formula & system & functional & remark & initial-state O 1s core-level shift (CLS) from the mean O binding energy in the defect-free film [eV] & initial-state contribution to the O 1s binding energy shift, referenced to the same atom with no defect present [eV] \\
\hline
a-InGaZnO4 model prepared by cooling at 270 K/ps & O atom (bonded to 1 Ga and 3 Zn; 2.95 Å from the defect) at an O vacancy holding one H (charge +1; as H on metal; the missing O was bonded to 1 In, 1 Ga and 2 Zn; nearest metals Zn at 1.6 Å, In at 2.2 Å, Zn at 2.6 Å, Ga at 3.1 Å and In at 3.4 Å) & r²SCAN & not checked against measurements; a learned potential made the glass; includes a lasting rearrangement of the glass; without the cell's charged background, about 0.2 eV higher per unit of positive charge; with the core hole its sign may differ & 0.27 & 0.04 \\